[MS1] BaSrPdPtH8 in Cm: conduction-band effective mass = 0.36 m_e
[DFT (PBEsol)] MgZr2O5 in Cmcm: conduction-band effective mass = 1.48 m_e
[PBEsol+U] Mg2HgZnTe2S2 in Fmm2: conduction-band effective mass = 0.14 m_e
[DFT (PBEsol)] BaSbAsO6 in P312: conduction-band effective mass = 0.43 m_e
[r2SCAN+rVV10] MgSnP2O8 in C2/m: conduction-band effective mass = 0.56 m_e
[DFT (PBEsol)] LaBiO2S in P3m1: conduction-band effective mass = 0.55 m_e
[DFT (PBEsol)] NaLiGeF6 in P312: conduction-band effective mass = 0.72 m_e
[LDA (VWN)] yttrium lutetium nickel antimonide YLuNi2Sb2 in P-4m2, (1,1) superlattice (remark: doubtful: the gap is so narrow that the bands may be inverted): conduction-band effective mass = 0.70 m_e
[DFT (PBEsol)] AlB2N2P in I-4m2: conduction-band effective mass = 0.33 m_e
[rev-vdW-DF2] magnesium indium oxide Mg2In2O5 in R3m: conduction-band effective mass = 0.25 m_e
[DFT (r2SCAN)] GeB2ZrS3O3 in P1: conduction-band effective mass = 1.85 m_e
[SOGGA] sodium hafnium zirconium nitride Na2Hf3ZrN6 in Cm (remark: doubtful): conduction-band effective mass = 0.71 m_e
[DFT (PBEsol)] Zr2Pt2GeSi in R3m: conduction-band effective mass = 1.13 m_e
[DFT (r2SCAN)] Ga3Al4P3As4 in R3m (remark: doubtful): conduction-band effective mass = 0.36 m_e
[DFT (r2SCAN)] KFeO6Cl in P312 (remark: doubtful): conduction-band effective mass = 4.97 m_e
[TASK] WMoO4 in R3m: conduction-band effective mass = 0.62 m_e
[DFT (PBEsol)] molybdenum tungsten nitride Mo3WN8 in P-6m2 (remark: doubtful): conduction-band effective mass = 0.61 m_e
[hybrid DFT (HSE06)] MgTiRhGa in F-43m: conduction-band effective mass = 1.30 m_e
[mBJ] RaAuTeF in P4/nmm: conduction-band effective mass = 0.37 m_e
[DFT (PBEsol)] B2SiGe3P2 in C2: conduction-band effective mass = 0.31 m_e
[DFT-LDA] Sn6SiO8 in F-43m: conduction-band effective mass = 0.46 m_e
[TASK] platinum mercury fluoride PtHgF6 in R-3: conduction-band effective mass = 1.84 m_e
[DFT (r2SCAN)] Sr2Mn2OS2F2 in I4/mmm: conduction-band effective mass = 0.90 m_e
[LMBJ] PbYAgS2Se in Cmcm: conduction-band effective mass = 0.48 m_e